At the r2SCAN+U+rVV10 level, In₂Cd₂Se₅ (R3m) shows a volume per atom of 27.6 Å3/atom.